crystal & space group & system & theory & remark & result \\
\hline
Si (silicon) & - & substitutional Ta dopant, q = +1, Ta relaxed off-site, no electron–phonon scattering, defect density 1e20 cm⁻³ & PBEsol (partly with r²SCAN force constants) + T-matrix and Boltzmann transport & the same calculation in r2SCAN missed its lab check on dopants that give free carriers; from a small supercell, whose images affect the defect strongly & average phonon-defect scattering rate at 1 THz 1.7 ns⁻¹; average phonon-defect scattering rate at 1.5 THz 18 ns⁻¹; average phonon-defect scattering rate at 2 THz 320 ns⁻¹; average phonon-defect scattering rate at 3 THz 190 ns⁻¹; average phonon-defect scattering rate at 4 THz 150 ns⁻¹; average phonon-defect scattering rate at 6 THz 150 ns⁻¹ \\
amorphous SiO2 with 4.1 OH per nm² & - & reaction [CHO2]* + Mo(CO)6 → [CHO2]Mo(CO)5* + CO at a full inhibitor layer of HCOOH (bound by HCOOH + OH* → CHO2* + H2O; 4.1 per nm²), less one molecule per cell,, 1.45 nm² cell, gas at 10 Pa & transition-state theory on HSE06-D3(BJ)//r²SCAN+rVV10 & not checked against measurements; one patch of a glass that a learned potential made; the slab has a lower form; with estimated vibrations & Arrhenius activation energy for desorption of the gaseous product at 250 °C 0.08 eV; log10 of the desorption rate constant of the gaseous product in s⁻¹ at 250 °C 12.7 \\
perovskite BaTiO$_{3}$ with 6 Ti replaced by Sn in a supercell of 8 formula units & - & single SQS cell clamped at its stress-free shape and volume, P4mm space group, pseudocubic setting with a ≤ b ≤ c, one domain, T = 0 K & DFT (PBEsol) & not checked against measurements & b-axis relative permittivity between −1 and +1 MV/cm 29.4; induced polarisation along the b axis at 1 MV/cm 2.51 μC cm⁻²; stored energy density at 1 MV/cm along the b axis 1.25 J/cm³ \\
interstitial H in non-crystalline In-Zn oxide of metal ratio In:Zn = 1:3 & - & - & HISS & a learned potential made the glass; not checked against measurements & site-to-site standard deviation of the minimum single-hop proton migration barrier to another O, q = +1 0.26 eV \\
amorphous phase of In-Ga-Zn-O with 1:3:2 cation stoichiometry & - & O atom (bonded to 1 In, 1 Ga and 2 Zn; 2.70 Å from the defect) at interstitial H (charge -1; as H on metal; nearest metals Zn at 1.9 Å, In at 1.9 Å, Ga at 2.6 Å, In at 2.8 Å and Zn at 2.8 Å) & r2SCAN meta-GGA & such values missed their lab check; a learned potential made the glass; usually not the lowest form at this charge; includes a lasting rearrangement of the glass & ¹⁷O C_Q 1.28 MHz; η$_{Q}$ 0.41 \\
unsupported orthorhombic TiO$_{2}$(001) film (α-PbO$_{2}$ type, Pbcn, 5 cation layers) & - & hkl relative to a 4.5 Å × 5.5 Å × 4.9 Å cell, unpassivated & LDA on r²SCAN+rVV10 geometries & not checked against measurements & surface energy per unit area (mean of both faces) 1.47 J m⁻²; absolute vacuum-level difference between the two surfaces 0.00 eV \\
Si dangling bond with mixed back-bonding (two O, one Si) near SiO$_{2}$-covered Si(001), model 2 & - & 0.9 Å into the amorphous SiO2 from interface 1, total charge 0, reaction: Si-H → bare Si + H in a nearby bond & r2SCAN meta-GGA & one path at one site in one model; more than one step, with one saddle converged; the same calculation in HSE06 missed its lab check & forward activation energy 3.03 eV; reverse activation energy 0.41 eV \\
a-InGaZnO$_{4}$ (cooling rate 3 K/ps) & - & O atom (bonded to 1 In, 1 Ga and 2 Zn; 2.55 Å from the defect) at interstitial H (charge -1; as H on metal; nearest metals Zn at 1.8 Å, Zn at 2.0 Å, Ga at 2.0 Å, Ga at 2.8 Å and Zn at 3.1 Å) & HSE06 on r²SCAN geometries & such values missed their lab check; a learned potential made the glass; usually not the lowest form at this charge & ¹⁷O C_Q 2.10 MHz \\
elementary step CH$_{3}$N(C)CH$_{2}$CNCH$_{2}$* + O* → CH$_{3}$N(C)CH$_{2}$CNCH* + OH* on Ni(111) & - & - & harmonic transition-state theory on optB88-vdW//rev-vdW-DF2 & the same calculation in rev-vdW-DF2 missed its lab check on barriers & base-10 logarithm of the per-site forward rate constant in s⁻¹ at 200 °C and unit coverages -1.0; base-10 logarithm of the per-site forward rate constant in s⁻¹ at 300 °C and unit coverages 1.5; base-10 logarithm of the per-site forward rate constant in s⁻¹ at 400 °C and unit coverages 3.3; log10(k$_{rev}$/s⁻¹) at 300 °C, per site at unit coverages 2.1 \\
cubic C (carbon) & Fd$\bar{3}$m & C self-interstitial, charge +1, spin 1/2, about D2 symmetry, nucleus: C with 4 C at 1.52 to 1.55 Å, 2.45 Å from the atom with the most spin, mean of 4 alike & r²SCAN on HSE06 geometries & in a test radical the isotropic part was over 25% off the all-electron value & carbon-13 contact hyperfine coupling 5.07 MHz; ¹³C anisotropic hyperfine parameter b (A∥ = a + 2b) 0.88 MHz \\
baddeleyite (zirconium dioxide) & - & Si–C complex (Si$_\text{Zr}$–C$_\text{O}$), charge -2, on the O site with 4 Zr at 2.15 to 2.27 Å, atom: Si with 3 O at 1.67 to 1.71 Å and 1 C at 1.81 Å, part of the defect & HSE06 ΔSCF on r²SCAN geometries & such values missed their lab check; the frozen core may make Si's shifts 10 to 20% too large & ΔE$_{B}$(Si 2p) relative to Si_Zr (q = 0) -1.82 eV \\
4-atom gold nucleus on the clean distorted cubic TaN(100) surface & - & lowest-lying isomer found, unreacted with the support & DFT (PBEsol) & the same calculation in r2SCAN+rVV10 missed its lab check; a larger cell may hold a lower, longer shape; a soft, vacancy-free slab, unlike the real crystal & per-atom dissociation energy of the supported cluster into isolated adatoms 0.27 eV; ΔE for detaching one adatom to infinite separation on the surface 0.37 eV; energy per atom above the bulk-metal reference 0.40 eV; cluster binding energy per atom with respect to atoms in vacuum (> 0 if bound) 3.33 eV; E$_{frag}$ (2 + 2 atoms, fragments adsorbed) 0.44 eV \\
MoO(CH3)Cl3 adsorbed on Mo(111) & - & - & rev-vdW-DF2 & some starts fell apart, so it may be short-lived & Mo-O bond length of the adsorbed species 2.00 Å \\
gas-phase dissociative electron attachment e⁻ + n-C3F7I → CF2ICF2 + CF3⁻ & - & parent molecule: heptafluoro-1-iodopropane & B2GP-PLYP-D3(BJ)//ωB97X-D3(BJ) & not checked against measurements & 0 K thermochemical threshold energy 2.06 eV \\
SiH2(NHtBu)2 adsorbed on amorphous HfO2 with 6.7 OH per nm² & - & 0.42 intact molecules per nm² & r²SCAN+rVV10 & one small patch, and a learned potential made the glass & net atoms-in-molecules (Bader) charge on the adsorbate 0.06 e; vacuum level shift upon adsorption -0.26 eV \\
PF$_{3}$ on the silicon-terminated IrSi(011) surface, Miller index referred to axes b < a < c & - & - & r²SCAN+rVV10//rev-vdW-DF2 & the same calculation in rev-vdW-DF2 missed its lab check & adsorption energy E$_{ads}$ (negative = bound) -1.69 eV; formation energy (gas-phase references: HF, PH$_{3}$, H$_{2}$) -3.09 eV \\
amorphous phase of In-Ga-Zn-O with 4:2:3 cation stoichiometry & - & O atom (neighbours Ga at 1.90 Å (which has 4 O), Ga at 1.99 Å (4 O), In at 2.19 Å (5 O), In at 2.54 Å (5 O); 2.11 Å from the defect) at an O vacancy (charge +2; the missing O was bonded to 3 In; nearest metals In at 2.3 Å, In at 2.4 Å, In at 2.7 Å, Ga at 3.0 Å and Zn at 3.1 Å) & r²SCAN ΔSCF & not checked against measurements; a learned potential made the glass; includes a lasting rearrangement of the glass; without the cell's charged background, about 0.2 eV higher per unit of positive charge & O 1s chemical shift in binding energy, referenced to the average of all O sites in the defect-free film 0.66 eV \\
amorphous phase of In-Ga-Zn-O with 10:1:1 cation stoichiometry & - & In atom (neighbours O at 2.13, 2.14, 2.16, 2.23 and 2.23 Å; nearest metal Zn at 3.09 Å; 2.7 Å from the defect) at an O vacancy (charge +1; the missing O was bonded to 4 In; nearest metals In at 2.2 Å, In at 2.3 Å, In at 2.4 Å and In at 2.7 Å) & HSE06 on r²SCAN geometries & not checked against measurements; a learned potential made the glass; it may ionize in a larger cell; this method's Ga and In couplings were 30 to 70% too small in two measured radicals; the isotropic part lacks core polarization; this form is never the stable one in HSE06 & isotropic ¹¹⁵In HFCC 298 MHz; principal ¹¹⁵In hyperfine coupling constant of least magnitude 296 MHz; intermediate-magnitude principal value of the ¹¹⁵In hyperfine tensor 297 MHz; ¹¹⁵In hyperfine coupling tensor principal component (largest in magnitude) 300 MHz \\
amorphous Si3N4 with 4.3 NH2 and 4.3 NH per nm² & - & reaction N-H* + RuO4 → N-RuO3(OH)*, 1.16 nm² cell & r²SCAN+rVV10 & this method missed its lab check on barriers; a lower path may exist; a spin crossing wasn't calculated; its edge-sharing tetrahedra may be unusually reactive; one patch of a glass that a learned potential made; the slab has a lower form & energy of the transition state with respect to the separated reactants 0.21 eV \\
gas-phase DEA reaction CHFClI + e⁻ → CFClI + H⁻ & - & - & CCSD(T)//ωB97X-D3(BJ) & not checked against measurements & 0 K thermochemical threshold energy 3.34 eV \\
gas-phase dipolar dissociation GaCl$_{2}$(NC$_{4}$H$_{8}$) + e⁻ → GaCl$_{2}$⁻ + NC$_{4}$H$_{8}$⁺ (rearranged) + e⁻ & - & ligand: pyrrolidino & B2GP-PLYP-D3(BJ)//ωB97X-D3(BJ) & not checked against measurements & 0 K thermochemical threshold energy 5.36 eV \\
third transition state in the aqueous cleavage of the Si-O bond of Si(OSiH3)3-OSiH3 (a cluster model of SiO2) by water & - & 3 further explicit waters, in pure water, associative path; at this point: Si-O breaks and H transfer & ωB97M-V/SMD//B3LYP-D4 & - & WBI of the Si–O bond to the leaving group 0.42; IAO partial charge of the central Si 1.85 e; partial charge on the leaving oxygen from intrinsic atomic orbital analysis -0.91 e \\
the gas-phase dissociative ionization e⁻ + BBr3(CO) → BBr2(CO)⁺ + Br + 2 e⁻ & - & - & r²SCAN-D4//ωB97X-D3(BJ) & not checked against measurements & 0 K thermochemical threshold energy 10.63 eV \\
one Zn atom on an unsupported 1H-MoS$_{2}$ monolayer in which a single Mo is replaced with Re & - & at the saddle point for penetration through the sheet & r²SCAN+rVV10 & - & d$_{min}$(Zn–Mo) 2.62 Å; ΔE$_{def}$(sheet) 6.26 eV \\